Calculated properties

With r2SCAN on HSE06 geometries, we obtain for Sc on Zr's site next to Ta on Zr's site in monoclinic ZrO2 in P21/c (charge +1, spin 1/2, about C1 symmetry, nucleus: Zr with 7 O at 2.06 to 2.23 Å, 2.2 Å from the atom with the most spin) a quadrupolar coupling constant of ⁹¹Zr of -24.1 MHz and a local spin population from Voronoi analysis of -0.014 electrons.

With r2SCAN on HSE06 geometries, we obtain for the H-W pair (H_{i}–W_{Hf}) in ordered Hf0.5Zr0.5O2 in Pc, #7 (polar orthorhombic phase, Hf and Zr in alternate (001) planes, charge 0, spin 1/2, about C1 symmetry, nucleus: Zr with 7 O at 2.04 to 2.26 Å, 3.49 Å from the atom with the most spin) (remark: not checked against measurements) a quadrupolar coupling constant of ⁹¹Zr of 21.7 MHz.